Calculated properties

At the DFT-HSE06 level, LuBrI2 (space group P2_1/m) (in the LaBrI2 lattice) shows a calculated energy band gap of 2.9 eV.